With r2SCAN+rVV10, we obtain for the coincidence interface of Al(111) with Al-terminated α-Al2O3(0001) (commensurate 3:1 interface supercell, rotated 30°, Al2O3 strained 2.8%/2.8%) (remark: not checked against measurements; an idealized interface) a work of separation between the interfacial Al layer and the rest of the Al of 2.01 J/m².